Calculated properties

When AlCuNiZr in P-3m1 is calculated with DFT (r2SCAN), the formation energy is -0.53 eV/atom. When Nb5Ta in P-3m1 is calculated with DFT-PBEsol, the formation energy is 0.00 eV/atom.